Calculated properties

At the hybrid DFT (HSE06) level, an N atom (bonded to 3 Si at 1.74 to 1.80 Å; 3.4 Å from the defect's centre; 2.5 Å into the amorphous Si3N4 from the interface) at an N vacancy (charge -1; 3.2 Å into the amorphous Si3N4 from the interface) in a stack of Si3N4 on Si(001) (remark: one small model of the interface) shows a ground-state intrinsic atomic orbital charge q_IAO of N of -1.13 e.